Computed values

At the BEEF-vdW level, the (100) surface of Hf5N4 (I4/m) (10.6 Å film) (remark: doubtful: it includes the strain energy of another functional's geometry) shows an E_surf of 2.20 J/m^2. At the MACE-MPA-0 (machine-learned potential) level, the (100) surface of BaSnNb2O8 (C2/m) (13.5 Å film) shows an E_surf of 1.33 J/m^2. According to r²SCAN+SOC, CaPtP (P213, #198) has an electronic DOS in a window of about ±0.4 eV centered on the Fermi energy of 0.318 states/eV per atom. According to HSEsol, Zr-site Ti (8-fold site) in Zr5GaSn3 (P63/mcm, #193) (1 in 20) has an electronic DOS in a window of about ±0.4 eV centered on the Fermi energy of 0.493 states/eV per atom. At the HISS level, Rh-site Pt in SrRh2O6 (P-31m, #162) (1 in 6) shows an electronic DOS in a window of about ±0.4 eV centered on the Fermi energy of 0.085 states/eV per atom, a spin polarization near the Fermi level of -100 %, a cell spin magnetic moment of 11 μ_B and a maximum site-projected spin moment of 1.025 μ_B. According to DFT-PBEsol, PtGaAl4 (I41/amd, #141) has a bulk modulus B of 104 GPa. According to DFT-r2SCAN, CoNiSi (Pnma, #62) has a formation enthalpy of -0.39 eV atom⁻¹. At the DFT-HSE06 level, Bi substituting for Pb in PbZnSe2 (P63mc) (1 in 8) shows a computed largest energy gap near the Fermi level of 0.980 eV and a computed HOMO-LUMO gap of 0.000 eV. At the MS-PBEl level, MgAuAg3 (Cmcm) (remark: doubtful: it includes the strain energy of another functional's geometry) shows a formation enthalpy of -0.26 eV atom⁻¹. At the MACE-MPA-0+D3(BJ) (machine-learned potential) level, Cs2MgBr2Cl2 (I4/mmm) shows a G_H of 8.66 GPa, an aggregate Young's modulus Y (VRH) of 22.69 GPa, an elastic constant C11 of 37.02 GPa, an elastic constant C12 of 15.93 GPa, an elastic constant C13 of 10.21 GPa and an elastic constant C33 of 34.30 GPa. According to DFT-PBEsol, Fe8Co4SiGe3 (P-43m, #215) has a computed E_gap of 0.00 eV. At the DFT-PBEsol level, CsRbMgMnF6 (Pmmm, #47) (remark: doubtful) shows a hole effective mass (harmonic mean over directions) of 2.074 m_e. According to DFT-HSE06, NaCuTiF6 (P312, #149) has a strong-absorption onset (α = 10 μm⁻¹) of 2.584 eV, a reflectivity at 589 nm of 7.115 %, an optical constant n at 589 nm of 1.728, a k at 589 nm of 0.000 and an optical constant n at 193 nm of 1.625. At the DFT-r2SCAN level, a (110)-oriented PtAuAgZn surface (P4mm, #99) (4.1 Å film) shows a work function Φ of 4.81 eV. According to HSEsol, a (110)-oriented Fe4Pt3Ni surface (P4/mmm, #123) (9.4 Å film) has a work function Φ of 4.76 eV. According to DFT-HSE06, the (010) surface of BaWN3 (C2/m) (3.9 Å film) has an E_vac − E_CBM of 1.60 eV.